Simulation summary

| crystal | symmetry | case | theory | ρ$_{calc}$ [g/cm^3] | energy of cohesion [eV atom⁻¹] |
|---|---|---|---|---|---|
| AuAlP2 | P42/ncm | no spin | r²SCAN+rVV10 | 5.02 | 3.96 |